Simulation summary

compound	case	method	remark	result
the aqueous cleavage of the Si-O bond of Si(OH)3-OSi(OH)3 (a cluster model of SiO2) by NH3	3 further explicit waters, etchant at 1 mol/L, associative path	ωB97M-V/SMD//B3LYP-D4	this method missed its lab check; the change with temperature is unreliable	Gibbs energy barrier at 80 °C (largest rise from the reactants or any minimum reached first) 113.5 kJ/mol; log10 of the Eyring rate per bond in s⁻¹ (80 °C, 1 mol/L of etchant) -3.9
the aqueous cleavage of the Si-O bond of Si(CH3)2(CH2OC(O)(C(CH3)(=CH2)))-OCH2CH3 by acid hydrolysis with H3O⁺	3 further explicit waters, etchant at 1 mol/L, associative path	ωB97M-V/SMD//B3LYP-D4	this method missed its lab check; the change with temperature is unreliable	Gibbs energy barrier at 80 °C (largest rise from the reactants or any minimum reached first) 75.0 kJ/mol; log10 of the Eyring rate per bond in s⁻¹ (80 °C, 1 mol/L of etchant) 1.8; Gibbs energy barrier at 160 °C (largest rise from the reactants or any minimum reached first) 91.5 kJ/mol; log10 of the Eyring rate per bond in s⁻¹ (160 °C, 1 mol/L of etchant) 1.9
aqueous scission of the silicon–oxygen bond in SiF3-OSi(OH)F2 (a molecular model for SiO2) by HF in the presence of H3O⁺	3 further explicit waters, etchant at 1 mol/L, its parts already together, associative path	ωB97M-V/SMD//B3LYP-D4	this method missed its lab check; the change with temperature is unreliable	Gibbs energy barrier at 80 °C (largest rise from the reactants or any minimum reached first) 52.1 kJ/mol; log10 of the Eyring rate per bond in s⁻¹ (80 °C, 1 mol/L of preassociated etchant) 5.2
aqueous cleavage of the Si-O bond of Si(OCH3)2(CH2OC(O)(C(CH3)(=CH2)))-OCH3 by acid hydrolysis with H3O⁺	3 further explicit waters, etchant at 1 mol/L, associative path	ωB97M-V/SMD//B3LYP-D4	this method missed its lab check; the change with temperature is unreliable; probably too high, as the hydronium must stay beside the bond	Gibbs energy barrier at 80 °C (largest rise from the reactants or any minimum reached first) 74.4 kJ/mol; log10 of the Eyring rate per bond in s⁻¹ (80 °C, 1 mol/L of etchant) 1.9; Gibbs energy barrier at 160 °C (largest rise from the reactants or any minimum reached first) 90.8 kJ/mol; log10 of the Eyring rate per bond in s⁻¹ (160 °C, 1 mol/L of etchant) 2.0
Si–N bond cleavage in the silicon oxynitride cluster model Si(OSiH3)2(OH)-NHSiH3 by F⁻ in aqueous solution	3 further explicit waters, etchant at 1 mol/L, associative path	ωB97M-V/SMD//B3LYP-D4	this method missed its lab check; the change with temperature is unreliable; ωB97M-V's Si-N barriers are far below those from measured etch rates	Gibbs energy barrier at 80 °C (largest rise from the reactants or any minimum reached first) 78.9 kJ/mol; log10 of the Eyring rate per bond in s⁻¹ (80 °C, 1 mol/L of etchant) 1.2
aqueous etch step in which H2O, aided by the F⁻ ion, breaks the Si-O bond of the SiO2 model cluster Si(OH)2F-OSiH3	3 further explicit waters, etchant at 1 mol/L, associative path	ωB97M-V/SMD//B3LYP-D4	this method missed its lab check; the change with temperature is unreliable	Gibbs energy barrier at 80 °C (largest rise from the reactants or any minimum reached first) 50.2 kJ/mol; log10 of the Eyring rate per bond in s⁻¹ (80 °C, 1 mol/L of etchant) 5.4
aqueous cleavage of the Si-O bond of Si(OSiH3)2(SiH3)-OSiH3 (a cluster model of silicon's native oxide) by water	3 further explicit waters, in pure water, associative path	ωB97M-V/SMD//B3LYP-D4	this method missed its lab check; the change with temperature is unreliable	Gibbs energy barrier at 80 °C (largest rise from the reactants or any minimum reached first) 108.5 kJ/mol; log10 of the Eyring rate per bond in s⁻¹ (80 °C, in pure water) -3.2; Gibbs energy barrier at 160 °C (largest rise from the reactants or any minimum reached first) 125.8 kJ/mol; log10 of the Eyring rate per bond in s⁻¹ (160 °C, in pure water) -2.2
cleavage of the Si-N bond in SiH2(NH2)-NHSiH3 (a model cluster for hydrogen-rich silicon nitride or polysilazane) by aqueous HF	3 further explicit waters, etchant at 1 mol/L, associative path	ωB97M-V/SMD//B3LYP-D4	this method missed its lab check; the change with temperature is unreliable; probably overstates the barrier, as another protonated group would leave first; ωB97M-V's Si-N barriers are far below those from measured etch rates	Gibbs energy barrier at 80 °C (largest rise from the reactants or any minimum reached first) 66.4 kJ/mol; log10 of the Eyring rate per bond in s⁻¹ (80 °C, 1 mol/L of etchant) 3.0
the aqueous cleavage of the Si-N bond of Si(NH2)F2-N(SiH3)2 (a cluster model of silicon nitride) by H3PO4	3 further explicit waters, etchant at 1 mol/L, associative path	ωB97M-V/SMD//B3LYP-D4	this method missed its lab check; the change with temperature is unreliable; ωB97M-V's Si-N barriers are far below those from measured etch rates	Gibbs energy barrier at 80 °C (largest rise from the reactants or any minimum reached first) 50.1 kJ/mol; log10 of the Eyring rate per bond in s⁻¹ (80 °C, 1 mol/L of etchant) 5.4; Gibbs energy barrier at 160 °C (largest rise from the reactants or any minimum reached first) 68.1 kJ/mol; log10 of the Eyring rate per bond in s⁻¹ (160 °C, 1 mol/L of etchant) 4.7
HF-induced Si–Si bond scission in the silicon model cluster SiH2(OH)–SiH2SiH3 in the aqueous phase	3 further explicit waters, etchant at 1 mol/L, associative path	ωB97M-V/SMD//B3LYP-D4	this method missed its lab check; the change with temperature is unreliable	Gibbs energy barrier at 80 °C (largest rise from the reactants or any minimum reached first) 84.5 kJ/mol; log10 of the Eyring rate per bond in s⁻¹ (80 °C, 1 mol/L of etchant) 0.4
aqueous cleavage of the B-O bond of [B(OH)3-OSiH3]⁻ (a cluster model of borosilicate glass) by HF with H3O⁺	3 further explicit waters, etchant at 1 mol/L, its parts already together, dissociative path	ωB97M-V/SMD//B3LYP-D4	this method missed its lab check; the change with temperature is unreliable	Gibbs energy barrier at 80 °C (largest rise from the reactants or any minimum reached first) 31.2 kJ/mol; log10 of the Eyring rate per bond in s⁻¹ (80 °C, 1 mol/L of preassociated etchant) 8.3
Al–N bond rupture by aqueous HF attack on the [Al(OH)3–NH2]⁻ cluster used to model AlN in alkali	3 further explicit waters, etchant at 1 mol/L, a path on which the metal first binds the new group	ωB97M-V/SMD//B3LYP-D4	this method missed its lab check; the change with temperature is unreliable; the metal has fewer neighbors than in many solids, so may react far more easily than its film; the metal may hold too few waters; ωB97M-V's barriers on metals are below measured ones	Gibbs energy barrier at 80 °C (largest rise from the reactants or any minimum reached first) 10.7 kJ/mol; log10 of the Eyring rate per bond in s⁻¹ (80 °C, 1 mol/L of etchant) 11.3